When tetragonal CuAlGeTe<sub>4</sub> [I-4] is calculated with r2SCAN+rVV10 and r2SCAN, the electron Frohlich coupling is 0.172, the electron polaron binding is 4.2 meV, the electron polaron mass is 0.40 m_e, the hole Frohlich coupling is 0.174, the hole polaron binding is 4.3 meV and the hole polaron mass is 0.36 m_e.